First-principles data

Q: What does HSE give for a Sn-on-As substitution in cubic BAs (remark: this charge state isn't settled)?
A: The distance from the Sn atom to its nearest neighbour, B (charge +1) is 2.17 Å and the displacement of the Sn atom from the lattice site (charge +1) is 0.05 Å.